DFT-r2SCAN gives Er2Ba3O5Te (space group P4/mmm, No. 123) a V/N of 21 Å³ per atom.
DFT-r2SCAN gives Pd11La28Ge (space group Cm, No. 8) a V/N of 31 Å³ per atom.
r2SCAN+rVV10 predicts that Cd3HgSe4 (space group P-43m, No. 215) has a V/N of 29 Å³ per atom.
DFT-r2SCAN gives Ta18RhLi17O36 (space group P-3m1, No. 164) a V/N of 10 Å³ per atom.
DFT-r2SCAN gives Ba6SrHfB6O18 (space group R-3, No. 148) a V/N of 15 Å³ per atom.
r2SCAN+U predicts that MgMnF6 (space group R-3) has a V/N of 12 Å³ per atom.
DFT-r2SCAN gives Sc15TaW16N48 (space group P1) a V/N of 12 Å³ per atom.
DFT-HSE06 gives BiInB2O6 (space group C2, No. 5) a V/N of 16 Å³ per atom.